DFT results

bare, unpassivated (0001) surface of the α polymorph of Al2O3, Si atom (in SiH2; bonded to 2 H, and to 3 O of the surface) of reacted SiH2Cl2 (split into SiH2 (on O) and 2 × Cl (on Al)), areal coverage of 0.73 per square nanometer by r2SCAN ΔSCF on r2SCAN+rVV10 geometries (remark: not checked against measurements; other products may be lower) -> core-level Si 2p3/2 binding-energy shift (relative to Si bonded to 2 H and 2 Cl in gaseous SiH2Cl2) -2.27 eV, initial-state part of the Si 2p3/2 shift (relative to Si bonded to 2 H and 2 Cl in gaseous SiH2Cl2) -1.14 eV, final-state (screening) part of the Si 2p3/2 shift (relative to Si bonded to 2 H and 2 Cl in gaseous SiH2Cl2) -1.13 eV
clean (101)-oriented anatase-type TiO2 surface, Si atom (in C3H9Si; bonded to 3 C, and to O of the surface) of reacted SiMe3Cl (split into C3H9Si (on O) and Cl (on Ti)), areal coverage of 0.86 per square nanometer by PBEsol ΔSCF on r2SCAN+rVV10 geometries (remark: not checked against measurements; other products may be lower) -> core-level Si 2p3/2 binding-energy shift (relative to Si bonded to 3 C and Cl in gaseous SiMe3Cl) -0.69 eV
(2×2)-O_hcp/Ru(0001) at θ_O = 0.25, Si atom (bonded to F and 3 C) of intact adsorbed SiMe3F, areal coverage of 0.99 per square nanometer by PBEsol ΔSCF on r2SCAN+rVV10 geometries (remark: not checked against measurements; the hole is probably overscreened in this small cell) -> core-level Si 2p3/2 binding-energy shift (relative to Si bonded to F and 3 C in gaseous SiMe3F, after adding the adsorbate-free surface's work function) -0.27 eV
O-covered Ir(111) (0.25 ML, fcc sites, 2×2), Si atom (bonded to O and 3 C) of intact adsorbed SiMe3(OMe), areal coverage of 0.98 per square nanometer by r2SCAN ΔSCF on r2SCAN+rVV10 geometries (remark: not checked against measurements; a bond of the surface opens) -> core-level Si 2p3/2 binding-energy shift (relative to Si bonded to O and 3 C in gaseous SiMe3(OMe), after adding the adsorbate-free surface's work function) 0.00 eV, initial-state part of the Si 2p3/2 shift (relative to Si bonded to O and 3 C in gaseous SiMe3(OMe), after adding the adsorbate-free surface's work function) 1.69 eV, final-state (screening) part of the Si 2p3/2 shift (relative to Si bonded to O and 3 C in gaseous SiMe3(OMe), after adding the adsorbate-free surface's work function) -1.69 eV
amorphous SiO2 with 4.1 OH per nm², Si atom (in a molecule with no bond to the surface; bonded to N and 3 C) of intact adsorbed trimethyl(pyrrolidino)silane, coverage 0.69 per nm² by PBEsol ΔSCF on r2SCAN+rVV10 geometries (remark: not checked against measurements; one small patch, and a learned potential made the glass; the surface is metastable, as it has a lower form; at best metastable, as a reacted form is lower) -> core-level Si 2p3/2 binding-energy shift (relative to Si bonded to N and 3 C in gaseous SiMe3(NC4H8)) 0.64 eV
clean RuAl(110), Si atom (bonded to H and 3 Cl) of intact adsorbed SiHCl3, areal coverage of 1.00 per square nanometer by RPBE ΔSCF on r2SCAN+rVV10 geometries (remark: not checked against measurements; at best metastable, as a reacted form is lower) -> core-level Si 2p3/2 binding-energy shift (relative to Si bonded to H and 3 Cl in gaseous SiHCl3, after adding the adsorbate-free surface's work function) -1.95 eV
clean (111) surface of rhodium, Si atom (in BrSi; bonded to Br, and to 3 Rh of the surface) of reacted SiBr4 (split into BrSi (on Rh) and 3 × Br (on Rh)), areal coverage of 1.01 per square nanometer by RPBE ΔSCF on r2SCAN+rVV10 geometries (remark: not checked against measurements; other products may be lower) -> core-level Si 2p3/2 binding-energy shift (relative to Si bonded to 4 Br in gaseous SiBr4, after adding the adsorbate-free surface's work function) -4.66 eV
adsorbate-free Si(100) with buckled Si-Si dimers in a p(2×2) arrangement, Si atom (in C3H9Si; bonded to 3 C, and to Si of the surface) of reacted SiMe3F (split into C3H9Si (on Si) and F (on Si)), areal coverage of 0.85 per square nanometer by PBEsol ΔSCF on r2SCAN+rVV10 geometries (remark: not checked against measurements; other products may be lower) -> core-level Si 2p3/2 binding-energy shift (relative to Si bonded to F and 3 C in gaseous SiMe3F) -2.20 eV
clean (110) surface of tungsten, Si atom (in H7NSi3; bonded to 3 H and N, and to 2 W of the surface) of reacted trisilylamine (split into H8NSi3 (on W) and H (on W)), areal coverage of 0.88 per square nanometer by PBEsol ΔSCF on r2SCAN+rVV10 geometries (remark: not checked against measurements; other products may be lower) -> core-level Si 2p3/2 binding-energy shift (relative to Si bonded to 3 H and N in gaseous SiH3(NSi2H6), after adding the adsorbate-free surface's work function) -1.71 eV
Mo(110) with half a monolayer of O adsorbed at three-fold hollows in a (2×1) pattern, Si atom (in C3H7Cl2Si; bonded to C and 2 Cl, and to O of the surface) of reacted Si(nPr)Cl3 (split into C3H7Cl2Si (on O) and Cl (on Mo)), areal coverage of 0.89 per square nanometer by PBEsol ΔSCF on r2SCAN+rVV10 geometries (remark: not checked against measurements; other products may be lower) -> core-level Si 2p3/2 binding-energy shift (relative to Si bonded to C and 3 Cl in gaseous Si(nPr)Cl3, after adding the adsorbate-free surface's work function) -1.19 eV
clean TiN(100), Si atom (in C4H12NSi; bonded to N and 2 C, and to Ti of the surface) of the adsorbed product of the step SiMe2(NMe2)2 → SiMe2(NMe2)* + NMe2*, areal coverage of 0.86 per square nanometer by r2SCAN ΔSCF on r2SCAN+rVV10 geometries (remark: not checked against measurements; the product may have lower forms; the hole is probably overscreened in this small cell) -> core-level Si 2p3/2 binding-energy shift (relative to Si bonded to 2 N and 2 C in gaseous SiMe2(NMe2)2, after adding the adsorbate-free surface's work function) -3.16 eV, final-state (screening) part of the Si 2p3/2 shift (relative to Si bonded to 2 N and 2 C in gaseous SiMe2(NMe2)2, after adding the adsorbate-free surface's work function) -2.42 eV
bare MgO(100), Si atom (bonded to 4 F, and to O of the surface) of intact adsorbed SiF4, coverage 0.71 per nm² by PBEsol ΔSCF on r2SCAN+rVV10 geometries (remark: not checked against measurements) -> core-level Si 2p3/2 binding-energy shift (relative to Si bonded to 4 F in gaseous SiF4) -3.05 eV
hydroxylated bixbyite In2O3(111), with 3.4 bridging OH per nm², Si atom (in C3H9Si; bonded to 3 C, and to O of the surface) of the adsorbed product of the step O-H* + SiMe3(NMe2) → O-SiMe3* + HNMe2, coverage 0.56 per nm² by HSE06 ΔSCF on r2SCAN+rVV10 geometries (remark: not checked against measurements; the product may have lower forms) -> core-level Si 2p3/2 binding-energy shift (relative to Si bonded to N and 3 C in gaseous SiMe3(NMe2)) -0.98 eV
amorphous HfO2 with 6.7 OH per nm², Si atom (in C3H9Si; bonded to 3 C, and to O of the surface) of the adsorbed product of the step O-H* + SiMe3(NMe2) → O-SiMe3* + HNMe2, coverage 0.84 per nm² by HSE06 ΔSCF on r2SCAN+rVV10 geometries (remark: not checked against measurements; one small patch, and a learned potential made the glass; the product may have lower forms) -> core-level Si 2p3/2 binding-energy shift (relative to Si bonded to N and 3 C in gaseous SiMe3(NMe2)) -0.71 eV
a-Si3N4 surface at coverages of 4.3 nm⁻² for NH2 and 4.3 nm⁻² for NH, Si atom (bonded to 3 Cl and Si, and to N of the surface) of intact adsorbed Si2Cl6, areal coverage of 0.86 per square nanometer by r2SCAN ΔSCF on r2SCAN+rVV10 geometries (remark: not checked against measurements; one small patch, and a learned potential made the glass; the surface is metastable, as it has a lower form) -> core-level Si 2p3/2 binding-energy shift (relative to Si bonded to 3 Cl and Si in gaseous Si2Cl6) -2.55 eV, initial-state part of the Si 2p3/2 shift (relative to Si bonded to 3 Cl and Si in gaseous Si2Cl6) -1.43 eV, final-state (screening) part of the Si 2p3/2 shift (relative to Si bonded to 3 Cl and Si in gaseous Si2Cl6) -1.12 eV
bare AlN(10-10), Si atom (bonded to 3 C and N) of intact adsorbed SiMe3(NMe2), coverage 1.08 per nm² by PBEsol ΔSCF on r2SCAN+rVV10 geometries (remark: not checked against measurements; at best metastable, as a reacted form is lower) -> core-level Si 2p3/2 binding-energy shift (relative to Si bonded to N and 3 C in gaseous SiMe3(NMe2)) 0.22 eV